Q: What does vdW-DF2 give for MgZnSi₂N₄ (Pc) (uniaxial [010] strain of -1.2%)?
A: The CBM effective mass is 0.35 m_0.

Task: estimate the DFT (PBEsol) result for AgCrO₂ (C2/m) (-3% biaxial strain in (100), no Poisson relaxation) (remark: doubtful).
Answer: CBM effective mass 0.70 m_0